formula & system & theory & remark & result \\
\hline
the product complex of the gas-phase reaction Ru(cyclo[CHCHCHCHN])(EtCp) + Si(CH3)(OSiH3)3 → Ru(cyclo[CHCHCHCHN])(CH3) + Si(OSiH3)3(cyclo[C(CH2CH3)CHCHCHCH]) & singlet; second reactant: a molecular model of a methyl; surface modeled: a low-k organosilicate & ωB97X-D3(BJ) & - & Ru-C bond length (bond that breaks during the reaction) 2.21 Å; Mayer bond index of the Ru-C bond that the reaction cleaves 1.15; Si-C bond length (bond that breaks during the reaction) 3.52 Å; Mayer bond index of the Si-C bond that the reaction cleaves 0.00; Ru–C distance (bond formed in the reaction) 2.14 Å; Mayer bond order for the ruthenium–carbon bond established in the course of the reaction 0.91 \\
transition state of the gas-phase protolysis Ru(dmpd)2 + HI → Ru(dmpd)I + Hdmpd & singlet path, step 1 of 2; Hdmpd: 2,4-dimethyl-1,3-pentadiene, dmpd: 2,4-dimethylpentadienyl & ωB97X-D3(BJ) & - & Ru-C bond length (bond that breaks during the reaction) 2.18 Å; Mayer bond index of the Ru-C bond that the reaction cleaves 2.65; H-I bond length (bond that breaks during the reaction) 2.23 Å; Mayer bond index of the H-I bond that the reaction cleaves 0.40; Ru–I distance (bond formed in the reaction) 3.90 Å; Mayer bond order for the ruthenium–iodine bond established in the course of the reaction 0.09 \\
the gas-phase protolysis Ru(C2H5)Cp(CO)2 + CH3SH → Ru(C2H5)(CH3S)(CO)2 + CpH & - & ωB97X-D3(BJ) & - & Ru–C interatomic distance for the bond that reacts in the first reactant 2.25 Å; Ru–C Mayer bond order in the first reactant (reacting bond) 1.82; Ru Hirshfeld charge (first reactant) 0.33 e; r(H-S) for the reacting bond of reactant 2 1.34 Å; Mayer bond order of the second reactant's reacting hydrogen–sulfur bond 0.98 \\
transition state of the gas-phase reaction RuCp2 + Si(NH2)(OSiH3)3 → Ru(NH2)Cp + Si(OSiH3)3(cyclo[CHCHCHCHCH]) & singlet path, step 1 of 2; second reactant: a molecular model of an amino group on oxide; surface modeled: silicon oxynitride & ωB97X-D3(BJ) & another of the model's groups binds in the highest saddle, which may lie too low & Ru-C bond length (bond that breaks during the reaction) 2.16 Å; Mayer bond index of the Ru-C bond that the reaction cleaves 1.29; Si-N bond length (bond that breaks during the reaction) 1.81 Å; Mayer bond index of the Si-N bond that the reaction cleaves 0.96; Ru–N distance (bond formed in the reaction) 2.14 Å; Mayer bond order for the ruthenium–nitrogen bond established in the course of the reaction 0.46 \\
intermediate of the gas-phase reaction Ru(EtCp)(dmpd) + Si(NH2)4 → Ru(dmpd)(NH2) + Si(NH2)3(cyclo[C(CH2CH3)CHCHCHCH]) & singlet, with both the old and the new bonds; second reactant: a molecular model of an amino group; surface modeled: silicon nitride; dmpd: 2,4-dimethylpentadienyl & ωB97X-D3(BJ) & - & Ru-C bond length (bond that breaks during the reaction) 2.21 Å; Mayer bond index of the Ru-C bond that the reaction cleaves 1.15; Si-N bond length (bond that breaks during the reaction) 1.95 Å; Mayer bond index of the Si-N bond that the reaction cleaves 0.77; Ru–N distance (bond formed in the reaction) 2.09 Å; Mayer bond order for the ruthenium–nitrogen bond established in the course of the reaction 0.56 \\